First-principles data

formula	symmetry	case	theory	remark	result
CoNbCl6	R-3	-	r²SCAN+U	the magnetic order is undecided	largest atomic moment 2.63 μB; magnetisation 0.00 T
orthorhombic calcium hafnate	Pnma	gap: HSE06, wavelength: 589, thickness: 500	an independent-particle absorption spectrum (r²SCAN+rVV10, shifted to HSE06's gap)	-	computed height of the onset of absorption above the band gap 0.14 eV; spread of the onset of absorption between polarisations 0.13 eV; absorption coefficient at 589 nm 0.00 per μm; limiting solar efficiency of a film 500 nm thick 0.0 %; refractive index at 589 nm 1.99; birefringence at 589 nm 0.017